First-principles data

r²SCAN run on rhombohedral Ag17Ca2 (R-3m, rhombohedral) finished: heat of formation = -0.09 eV per atom